When a N atom occupying an O lattice site in MgO (magnesia) (charge +2, spin 1/2, about C2v symmetry, nucleus: Mg with 5 O at 1.93 to 2.16 Å and 1 N at 1.98 Å, 1.98 Å from the atom with the most spin, mean of 2 alike) is calculated with HSE06 hybrid DFT (remark: this charge is never the stable one; the isotropic part lacks core polarization), the ²⁵Mg Fermi contact term a_iso is 2.12 MHz and the axial component b of the ²⁵Mg hyperfine tensor (A∥ = A_iso + 2b) is -0.30 MHz.